DFT results

## Zr3C (R-3m)
r²SCAN results
density ρ: 6.28 g/cc
energy above the lowest-energy combination of other phases: 82 meV per atom
energy of cohesion: 6.64 eV atom⁻¹
DOS at EF: 0.86 per eV per atom

## Mg2PtO4 (I-42d)
r²SCAN results
density ρ: 6.60 g/cc
energy above the lowest-energy combination of other phases: -27 meV per atom
energy of cohesion: 4.93 eV atom⁻¹

## Hf32Ga16O (I-42m), no spin
r²SCAN results
density ρ: 11.99 g/cc
energy of cohesion: 5.70 eV atom⁻¹
DOS at EF: 0.81 per eV per atom

## RbBa2BiO (P4/mmm)
r2SCAN+rVV10 results
density ρ: 6.05 g/cc
energy of cohesion: 3.79 eV atom⁻¹

## NaY2Al3Hf2O12 (I41/acd)
r²SCAN results
density ρ: 5.76 g/cc
energy above the lowest-energy combination of other phases: 13 meV per atom
energy of cohesion: 6.86 eV atom⁻¹

## Sc2ZrTi2N5 (R3m), no spin
r²SCAN results
density ρ: 5.39 g/cc
energy of cohesion: 6.73 eV atom⁻¹
DOS at EF: 0.321 per eV per atom

## trinickel diarsenide (Pnma)
PBEsol results
density ρ: 8.45 g/cc
energy above the lowest-energy combination of other phases: 106 meV per atom
DOS at EF: 0.64 per eV per atom
observed: Ni3As2 (tetragonal): density = 7.86 g/cm³ (273 K)

## ScAl(BO3)2 (R-3)
r²SCAN results
density ρ: 3.53 g/cc
energy above the lowest-energy combination of other phases: -1 meV per atom
energy of cohesion: 6.80 eV atom⁻¹

## LiZn2VMoO8 (R3)
r²SCAN results
density ρ: 3.56 g/cc
energy above the lowest-energy combination of other phases: 47 meV per atom
energy of cohesion: 5.01 eV atom⁻¹

## Sn2PBr (R-3m)
r2SCAN+rVV10 results
density ρ: 5.37 g/cc
energy above the lowest-energy combination of other phases: 98 meV per atom
energy of cohesion: 3.24 eV atom⁻¹
DOS at EF: 0.09 per eV per atom

## Y3Pt2Ga9 (Immm)
r²SCAN results
density ρ: 8.33 g/cc
energy above the lowest-energy combination of other phases: 11 meV per atom
energy of cohesion: 4.28 eV atom⁻¹
DOS at EF: 0.28 per eV per atom

## Ni9Be2Ge4 (I-42m)
r²SCAN results
density ρ: 8.34 g/cc
energy above the lowest-energy combination of other phases: 23 meV per atom
energy of cohesion: 4.63 eV atom⁻¹
DOS at EF: 0.46 per eV per atom

## LuPd3 (Pm-3m)
r2SCAN+rVV10 results
density ρ: 12.55 g/cc
energy above the lowest-energy combination of other phases: -161 meV per atom
energy of cohesion: 5.41 eV atom⁻¹
DOS at EF: 0.52 per eV per atom

## Mg7GeV15O31(OH) (P1)
r2SCAN+U results
density ρ: 4.23 g/cc
energy above the lowest-energy combination of other phases: 15 meV per atom

## ordered Ba0.5Sr0.5Mg2N2 (P-3m1)
r²SCAN results
density ρ: 4.19 g/cc
energy above the lowest-energy combination of other phases: 42 meV per atom
energy of cohesion: 3.80 eV atom⁻¹

## Ti3Ta2WO14 (P21/m)
r2SCAN+rVV10 results
density ρ: 6.16 g/cc
energy above the lowest-energy combination of other phases: 35 meV per atom
energy of cohesion: 7.03 eV atom⁻¹